Q: What does r2SCAN give for a nearest-neighbor Mg_Zn–H_i pair in wurtzite zinc oxide (charge +1, Cs symmetry, further mode above the host's phonon bands: the only one, largest on an O with 4 Zn as neighbours)?
A: The harmonic vibrational wavenumber is 601 cm^-1.

Q: What does transition-state theory on rev-vdW-DF2//r²SCAN+rVV10 give for the reaction MoO2Cl2 → MoO2Cl* + Cl* at a full inhibitor layer of (dimethylamino)trimethylsilane (bound by SiMe3(NMe2) → SiC5H14N* + ½ H2; 1.8 per nm²) on bare Pt(111) slab (1.67 nm² supercell, gas pressure 10 Pa) (remark: not checked against measurements; the product can fall back, so it assumes a further step that takes 1 s; with estimated vibrations)?
A: The log10 of the net rate per site in s⁻¹ at 250 °C, ignoring competing reactions is -6.3, the log10 of the net rate per site in s⁻¹ at 400 °C, ignoring competing reactions is -7.8 and the log10 of the net rate per site in s⁻¹ at 550 °C, ignoring competing reactions is -8.7.

Task: estimate the transition-state theory on rev-vdW-DF2//r²SCAN+rVV10 (no better than guessing on published processes) result for the initial uptake of pentakis(dimethylamido)tantalum after the inhibitor butanethiol (100 Pa; a full layer wherever it stays) on bare Cu(111) surface versus a methylated amorphous SiO2 surface used to model SiOCH, with 2.8 Si-CH3 and 1.4 OH per nm² (precursor pressure of 10 Pa) (remark: this method missed its lab check on sticking probabilities; first steps on ideal surfaces, not a film's selectivity; one patch of a glass that a learned potential made; the limits are for a further step that takes 1 s or no time; the slab may have a lower form; this approach missed its lab check on selectivity; uptake on Cu(111) is rough).
Answer: lower limit of log_10[R_uptake(Cu(111))/R_uptake(SiOCH)] at 150 °C -44.9, lower limit of log_10[R_uptake(Cu(111))/R_uptake(SiOCH)] at 250 °C -39.9, upper limit of the common logarithm of the uptake rate on Cu(111) divided by that on SiOCH, 150 °C -35.0 and upper limit of the common logarithm of the uptake rate on Cu(111) divided by that on SiOCH, 250 °C -29.4

Q: What does rev-vdW-DF2//r²SCAN+rVV10 give for the etch step *NbOF2 + *F → NbOF3(g) (the Nb is an adatom, and takes F from the terrace) on (110) surface of niobium carrying 7.3 F per nm² on the terrace (surface unit cell of 1.23 nm²) (remark: not checked against measurements; its electronic state is in doubt)?
A: The ΔE_rxn (to separated products) is 2.69 eV, the reaction energy to the adsorbed products, before desorption is 0.15 eV and the energy of reaction forming the adsorbed product, lowest-energy structure found is -0.18 eV.